Compound, Symmetry, Method, Theoretical E_gap with SO coupling [eV]
Na4PdPtH4, P4/mmm, r2SCAN, 0.00
Fe2NiPt, Pmmm, r2SCAN, 0.00
Eu4Pa3O12, P1, r2SCAN, 0.00
Sr2Pd3Pt, R-3m, r2SCAN, 0.00
Li3PdPu2Se6, C2/m, r2SCAN, 0.00
Au6Zn, P4/mmm, r2SCAN, 0.00
TiRhAu, Imm2, r2SCAN, 0.00
TaNb2Te6, C2/m, r2SCAN+rVV10, 0.00
Ba2SrIn2Bi4, C2/m, HSE06, 0.00
Au6In, R-3, r2SCAN, 0.00
CuAuSe3, Pnma, HSE06, 0.00
Ce2AmO6, P-3m1, r2SCAN, 0.00